Computed values

Crystal & Symmetry & Case & Theory & Remark & Result \\
\hline
a-Al2O3 (7.2 OH/nm²) & - & C atom (bonded to 3 H and C; one of 3 alike) of intact adsorbed tBuNH2, areal coverage of 0.90 per square nanometer & HSE06 ΔSCF on r2SCAN+rVV10 geometries & not checked against measurements; one small patch, and a learned potential made the glass; the surface is metastable, as it has a lower form & core-level C 1s binding-energy shift (relative to C bonded to 3 H and C in gaseous tBuNH2) 0.28 eV \\
wurtzite GaN doped with 16.7% B on the cation sites & - & (0001) thin film, in-plane biaxial strain 0%, one Ga40B8N48 quasirandom supercell, homogeneous ferroelectric switching along the path through the planar h-BN-like configuration & PBEsol & the same calculation in r2SCAN+rVV10 missed its lab check; real films switch at far lower fields & intrinsic coercive field from the path's steepest slope (forward) 37.8 MV/cm; intrinsic coercive field from the path's steepest slope (backward) 36.5 MV/cm \\
chlorinated m-HfO2(-111), Cl areal density 9.2 × 10¹⁴ cm⁻² & - & reaction Hf(CH3CN)2* + 4 Cl* → Hf vacancy + HfCl4(CH3CN)2(g) at a top Hf atom (originally bonded to 4 O and 3 Cl), surface area of 1.31 nm² per cell & ωB97M-V//r2SCAN+rVV10 & not checked against measurements; a state may be metastable; includes the strain of a crowded layer; may include a rearrangement of the surface & desorption energy of the etch product 2.04 eV \\
tetragonal (P42/nmc) HfO2 with Nd on 6.25% of the cation sites and compensating vacancies on 1.56% of the O sites & - & clamped to the polar phase's (001) plane at -2% biaxial strain, in its own lowest orientation, one quasi-random Hf30Nd2O63 cell & r²SCAN & not checked against measurements; the tetragonal cell is distorted, and is tetragonal only on average & shortest edge of the pseudocubic cell 4.953 Å; middle edge of the pseudocubic cell 5.169 Å; longest edge of the pseudocubic cell 5.170 Å \\
Ru(0001) with adsorbed CO and no other surface species or termination layer & - & not dissociated, surface concentration 0.99E14 cm-2 & vdW-DF2 & - & shortest bond from adsorbate C to surface Ru 1.92 Å \\
In-Ga-O in the amorphous phase (In:Ga at. ratio 1:1) & - & O atom (bonded to 1 In and 2 Ga; 3.58 Å from the defect) at interstitial H (charge +1; as a hydroxyl; nearest metals In at 2.7 Å, In at 2.7 Å, Ga at 2.8 Å, In at 2.8 Å and In at 2.9 Å) & LAK on r2SCAN geometries & such values missed their lab check; a learned potential made the glass; includes a lasting rearrangement of the glass & quadrupole coupling C_Q of ¹⁷O 4.94 MHz \\
wurtzite GaN & P63mc, hexagonal & Co atom occupying a Ga lattice site (Co_Ga), N↑ − N↓ equivalent to 5 μB at q = +1 and 4 μB at q = 0 & HISS & such barriers missed their lab check, and real ones can be far lower & classical capture barrier from the configuration-coordinate curves (hole capture at charge 0) 0.09 eV; Marcus capture barrier (hole capture at charge 0) 0.09 eV \\
InCl3/bixbyite-In2O3(111) (clean surface) & - & not dissociated, surface concentration 0.56E14 cm-2 & RPBE-D3//r2SCAN+rVV10 & not checked against measurements; counts from the monomer, though the vapour can be largely dimers & adsorption energy (negative if bound) -2.15 eV \\
c-Si & - & Sn–vacancy pair (Sn_Si–V_Si), N↑ − N↓ equivalent to 2 μB at q = 0 and 1 μB at q = -1 & HSE06 & it has rearranged away from the named sites; the spin is unsure; such values missed their lab check & emission width at 0 K (electron capture at charge 0) 0.08 eV; emission width at 0 K (hole capture at charge -1) 0.08 eV \\
amorphous SiO2 with 1.4 free OH per nm² & - & reaction Si* + Hhfac(g) → Si(hfac)* + H* (on O) at a top Si atom (originally bonded to 4 O), 1.45 nm² cell & rev-vdW-DF2//r2SCAN+rVV10 & not checked against measurements; a state may be metastable; one patch of a glass that a learned potential made; the site is in a strained three-membered ring; the surface is metastable, as it has a lower form & reaction energy of the ligand's uptake -1.13 eV \\
bare cubic TaN(100), distorted & - & Si atom (in SiH3; bonded to 3 H, and to 2 Ta of the surface; one of 2 alike) of reacted Si2H6 (split into 2 × SiH3 (on Ta)), coverage 0.65 per nm² & PBEsol ΔSCF on r2SCAN+rVV10 geometries & its lab check passed, but had no case like this; the thin slab distorts; the surface is metastable, as it has a lower form; the slab is probably too thin, so it may be 0.4 eV off; other products may be lower & core-level Si 2p3/2 binding energy (from the Fermi level, calibrated to one measured line) 100.15 eV \\
reaction MoH2Cp2* → MoHCp2* + H* on Mo(110) precovered with 1.7 (Cp) per nm² & - & in-plane cell area 1.75 nm² & optB88-vdW//rev-vdW-DF2 & the same calculation in rev-vdW-DF2 missed its lab check on clean surfaces' barriers; the clean surface's value is doubtful & energy of the transition state less that on the clean surface, both relative to the gas 0.36 eV \\
Ta3Ni2Si (tantalum nickel silicide) & Fd-3m, cubic & structure optimized with r2SCAN & r2SCAN + spin-orbit coupling + Boltzmann transport with a constant mean free path & the same calculation in r2SCAN missed its lab check; the mean Hall coefficient's sign depends on the scattering that is assumed & ordinary weak-field Hall coefficient at 295 K (negative if electron-like) -4.21 ×10⁻¹⁰ m³/C \\
InGaZnO4 & P2/m & N on O's site next to interstitial H, with its cations ordered, in its lowest form at each charge & DD-r2SCAN & not checked against measurements & lowest principal value of the elastic dipole (positive if it expands the crystal) (charge 0) 3.7 eV; middle principal value of the elastic dipole (positive if it expands the crystal) (charge 0) 4.3 eV; highest principal value of the elastic dipole (positive if it expands the crystal) (charge 0) 6.8 eV \\
amorphous In-Ga-Zn oxide (In:Ga:Zn = 1:2:1) & - & O atom (bonded to 4 Ga at 1.93 to 2.33 Å), defect-free, quenched sample 1 & r2SCAN with semicore states & such values missed their lab check; a learned potential made the glass & quadrupole coupling C_Q of ¹⁷O 3.14 MHz \\
O2 occupying one Se site in an unsupported 1T-phase HfSe2 monolayer & - & - & HSE06 & depends on the cell's size; the same atoms are lower as another defect; a lower bound, as the guest's own compounds aren't counted; not checked against measurements & formation energy when neutral (Hf-rich, with O from O2 gas) -6.34 eV; formation energy when neutral (Se-rich, with O from O2 gas) -4.02 eV \\
β-Si3N4(0001) surface terminated with 6.0 NH2 and 6.0 NH per nm² & - & band of the umbrella of CH3 bonded to Si (3 modes per cell) at the reacting site after the step N-H* + SiMe3Cl → N-SiMe3* + HCl, in-plane cell area of 1.5 nm² & PBEsol & not checked against measurements; the product may have lower forms & infrared intensity (per cell, field normal to the surface) 16 km/mol \\
In-Ga-O in the amorphous phase (In:Ga at. ratio 2:1) & - & In atom (neighbours O at 2.07, 2.10 and 2.14 Å; nearest metal Ga at 2.98 Å; 2.22 Å from the defect) with the most spin in its sphere at an O vacancy holding one H (charge 0; as H on metal; the missing O was bonded to 2 In and 2 Ga; nearest metals Ga at 1.9 Å, Ga at 2.1 Å, In at 2.2 Å, In at 2.6 Å and Ga at 3.4 Å) & r²SCAN & a learned potential made the glass; it may ionize in a larger cell; this form is never the stable one in HSE06 & net s spin on the atom (in its PAW sphere) 0.139 electrons; net p spin on the atom (in its PAW sphere) 0.076 electrons; net d spin on the atom (in its PAW sphere) 0.008 electrons \\
SiH2OCH3* → SiHOCH3* + H* on the Si-terminated NbSi2(10-12) surface & - & - & RPBE//rev-vdW-DF2 & not checked against measurements; the surface itself rearranges & reaction energy (each species adsorbed separately) -0.29 eV \\
bare Ir(111) & - & Br atom (bonded to 3 Ir of the surface) of reacted HBr (split into Br (on Ir) and H (on Ir)), coverage 0.98 per nm² & r2SCAN+rVV10 & other products may be lower & shortest bond length Br-Ir (to the surface) 2.57 Å; longest bond length Br-Ir (to the surface) 2.60 Å; height above the adsorbate-free surface's top heavy atom 2.0 Å \\
an isolated pair of neutral La and Ta atoms & - & lowest electronic state found, relative to the separate atoms & scalar-relativistic PBE0 & not checked against measurements; lacks spin-orbit coupling, which matters here & interaction energy (1.1 Å apart) 192.4 eV; interaction energy (1.2 Å apart) 123.8 eV; interaction energy (1.3 Å apart) 79.41 eV; interaction energy (1.4 Å apart) 50.57 eV; interaction energy (1.5 Å apart) 31.14 eV; interaction energy (1.6 Å apart) 18.32 eV \\
4-atom Pt cluster on bare Ti-terminated TiN(111) & - & not reacted with the substrate & r2SCAN+rVV10 & this method missed its lab check; a larger cell may hold a lower, longer shape; the slab's magnetism may be an artefact & energy of the heaped or upright form less the flat-lying form 3.02 eV \\
Cl_O in a-Ga2O3 & - & - & HSE06 & a learned potential made the glass; not checked against measurements & standard deviation over sites of the reaction energy of filling the O vacancy (from ½Cl2, charge 0 when empty and +1 when filled, Fermi level at the conduction band minimum) 0.57 eV; standard deviation over sites of the reaction energy of filling the O vacancy (from ½Cl2, charge +2 when empty and +1 when filled, Fermi level at the conduction band minimum) 0.97 eV \\
the reaction SiF2N(CH3)2* → N(CH3)2* + SiF2* on Ni/Si-terminated NiSi(111) & - & - & harmonic transition-state theory on optB88-vdW//rev-vdW-DF2 & the same calculation in rev-vdW-DF2 missed its lab check on barriers & log10 of the forward rate constant in s⁻¹ (200 °C) 4.7; log10 of the forward rate constant in s⁻¹ (300 °C) 6.2; log10 of the forward rate constant in s⁻¹ (400 °C) 7.3; log10 of the backward rate constant in s⁻¹ (300 °C, per site at unit coverages) 5.9 \\
the gas-phase dissociative ionization e⁻ + HfCl2(OiPr) → HfCl(OiPr) + Cl⁺ + 2 e⁻ & - & - & PBE0-D3(BJ)//ωB97X-D3(BJ) & not checked against measurements; the spin-orbit correction may lower a closed shell slightly too much & thermochemical threshold energy at 0 K 18.25 eV \\
Al & Fm-3m, cubic & decohesion at a (111) layer of tellurium atoms substituting for aluminum, tellurium sheet concentration 3.63/nm², equivalent to 1 in every 4 primitive planar cells, neutral supercell, split at an interlayer distance of 2.30 Å & r2SCAN+rVV10 on r2SCAN geometries & not checked against measurements; the guests' form in the crystal is probably only metastable & relaxed work of separation (both faces together) 0.731 J/m² \\
transition state for the gas-phase ligand-exchange reaction Rh(CH2CHCH2)3 + SiH2Cl2 → Rh(CH2CHCH2)2Cl + SiH2ClCH2CHCH2 & - & reaction path with 2S+1 = 1 & ωB97X-D3(BJ) & - & Si-C distance (forming bond) 1.91 Å; Si-C Mayer bond order (forming bond) 0.99 \\
Ru-substituted CoSi2(111) (Si-terminated, one Si → Ru, site depth 6.1 Å) & - & - & rev-vdW-DF2 & - & height of Ru above the clean surface's top atoms -6.07 Å; displacement of Ru from the lattice site 0.03 Å; distance from Ru to the nearest Co 2.32 Å; distance from Ru to the nearest Si 2.67 Å; Bader charge of Ru -0.12 e; largest displacement of a host atom 0.08 Å \\
Cu3Al & Pmmn & Al on Cu's site, site of multiplicity 4 and symmetry m.., with the a axis shorter than b & r2SCAN + dilute-defect thermodynamics & not checked against measurements & effective (Arrhenius) formation energy at 300 °C (stoichiometric crystal) 0.36 eV; effective (Arrhenius) formation energy at 300 °C (0.2 at.% excess Al) 0.01 eV; effective (Arrhenius) formation energy at 300 °C (0.2 at.% excess Cu) 0.71 eV \\
4H-SiC(0001) passivated with one OH group per surface silicon & - & band of the torsion of CH3 bonded to Si (2 modes per cell) at the reacting site after the step O-H* + SiMe3(NMe2) → O-SiMe3* + HNMe2, in-plane cell area of 1.0 nm² & r2SCAN+rVV10 & an idealized termination; the product may have lower forms; less sure, as it couples to atoms that were held & harmonic wavenumber (intensity-weighted mean) 318 cm-1; harmonic wavenumber with D in place of H 237 cm-1 \\
loss of one Br atom from adsorbed WBr5 to the W(110) surface, leaving WBr4* and Br* & - & - & harmonic transition-state theory on rev-vdW-DF2 & this method missed its lab check on barriers; it probably has a faster way to split; further bonds break past the saddle & log10 of the forward rate constant in s⁻¹ (200 °C) 12.1; log10 of the forward rate constant in s⁻¹ (300 °C) 12.1; log10 of the forward rate constant in s⁻¹ (400 °C) 12.1; log10 of the backward rate constant in s⁻¹ (300 °C, per site at unit coverages) 2.1; log10 of the reaction probability per collision from the gas (300 °C) 0.0 \\
In-Zn-O in the amorphous phase (In:Zn at. ratio 1:1) & - & O atom (bonded to 3 In and 1 Zn; 2.28 Å from the defect) at interstitial H (charge +1; as a hydroxyl; nearest metals Zn at 2.5 Å, In at 2.6 Å, In at 2.6 Å, Zn at 2.6 Å and Zn at 2.9 Å) & r²SCAN & not checked against measurements; a learned potential made the glass; includes a lasting rearrangement of the glass; without the cell's charged background, about 0.2 eV higher per unit of positive charge; with the core hole its sign may differ & initial-state O 1s binding-energy shift (relative to its element's mean in the defect-free film) 0.07 eV; initial-state O 1s binding-energy shift (relative to the same atom without the defect) -0.04 eV \\